According to r²SCAN+rVV10, the point defect Ru_{Mn}[0] in RuMn2C6N6 (P-31m) (supercell of 30 atoms) has a total spin moment per cell of 5 μB and a largest atomic spin magnetic moment of 4.534 μB.
According to r²SCAN+rVV10, AgBa2O4(001) (I4/mmm) (12.9 Å thick) (remark: doubtful: it includes the strain energy of another functional's geometry) has a surface energy σ of 0.66 J/m2.
At the HISS level, Cl substituting for F in LaCrF6 (Fm-3m) (1 in 24) shows a computed largest spacing between adjacent energy levels near the Fermi level of 6.573 eV, a computed energy gap between occupied and unoccupied states of 6.573 eV, a total spin moment per cell of 12 μB and a largest atomic spin magnetic moment of 2.582 μB.
According to revM06, CaAl2O4 (calcium monoaluminate) (P2_1/m) has a computed largest spacing between adjacent energy levels near the Fermi level of 8.631 eV and a computed energy gap between occupied and unoccupied states of 8.631 eV.
At the LDA level, SnSb3Te6 (Cm) shows a density of states within about 0.2 eV of the Fermi energy of 0.364 states/eV per atom.
At the HSE12 level, Zr substituting for Y (6-fold site) in YCo3Ga2 (P6/mmm) (1 in 6) shows a density of states within about 0.4 eV of the Fermi energy of 0.262 states/eV per atom, a spin polarisation near the Fermi level of 3.53 %, a total spin moment per cell of 27.37 μB and a largest atomic spin magnetic moment of 2.191 μB.
According to PET-OMat-S (machine-learned potential), Mo2VTiN4 (P-6m2) (remark: without LO-TO splitting) has a highest Γ-point phonon frequency of 642 1/cm.
According to WC, the point defect V_{Rb}[0] (next to 6 S) in Fe2Rb4S5 (P-1) (supercell of 44 atoms) (remark: not the ground state) has a density of states within about 0.4 eV of the Fermi energy of 0.460 states/eV per atom, a spin polarisation near the Fermi level of 23.83 %, a total spin moment per cell of 23.23 μB and a largest atomic spin magnetic moment of 2.988 μB.
According to r²SCAN+SOC, a neutral Ca vacancy (next to 2 Au and 14 Zn) in Ca3Au2Zn9 (C2/m) (28-atom cell, from the pure elements) has an E_f of 2.59 eV.
According to PBEsol, Ag3Pt2 (I4/mmm) (remark: without LO-TO splitting) has a highest Γ-point phonon frequency of 185 1/cm.
At the HSE06 level, the point defect V_{Ru}[0] in Al3RuTa2 (P6_3/mmc) (supercell of 36 atoms) shows a density of states within about 0.4 eV of the Fermi energy of 0.496 states/eV per atom.
At the r²SCAN level, MoCrY2CSi2 (Cm) shows a computed electronic band gap of 0.00 eV.